First-principles data

TiPtS3Te (No. 156) was studied in rev-vdW-DF2, where its density of states within about 0.2 eV of the Fermi energy equals 0.489 states/eV per atom.
Within PBEsol+SOC, WPtNi6 (No. 123) is found to have a density of states within about 0.2 eV of the Fermi energy of 0.819 states/eV per atom.
NbS2 (R-3m) (+3% uniaxial strain along [1-100]) was studied in r²SCAN+D3(BJ), where its density of states within about 0.2 eV of the Fermi energy equals 0.622 states/eV per atom, its mean carrier speed at the Fermi energy equals 4.375 10⁵ m/s, its E_strain equals 7.625 meV/atom and its axial stress under uniaxial loading (tensile positive) equals 4.118 GPa.
Within r2SCAN, Ca2Cd3Cu2 (No. 12) (+1.6% biaxial strain parallel to (001)) is found to have a density of states within about 0.2 eV of the Fermi energy of 0.452 states/eV per atom, an E_strain of 2.361 meV/atom and a mean in-plane stress (negative in compression) of 1.091 GPa.
Nb3W (No. 71) was studied in r2SCAN, where its density of states within about 0.2 eV of the Fermi energy equals 1.017 states/eV per atom, its mean carrier speed at the Fermi energy equals 4.810 10⁵ m/s, its Hill shear modulus equals 37.58 GPa, its Young's modulus (Voigt–Reuss–Hill average) equals 106.2 GPa, its Poisson's ratio from the Hill-averaged bulk and shear moduli equals 0.413 and its polycrystalline P-wave velocity equals 4.788 km/s.
Pb2BeSnTe4 (No. 10) was studied in HSE06, where its density of states within about 0.2 eV of the Fermi energy equals 0.034 states/eV per atom.
Within r2SCAN, PrNiSi (No. 109) is found to have a density of states within about 0.2 eV of the Fermi energy of 0.782 states/eV per atom, a degree of spin polarisation around EF of 16.79 % and a maximum local spin moment of 1.923 μ_B.
Within SCAN, MgTaCo2 (No. 225) (using the MgTaIr2 cell parameters) is found to have a density of states within about 0.2 eV of the Fermi energy of 1.010 states/eV per atom, a mean carrier speed at the Fermi energy of 2.858 10⁵ m/s, a degree of spin polarisation around EF of -28.21 % and a maximum local spin moment of 1.377 μ_B.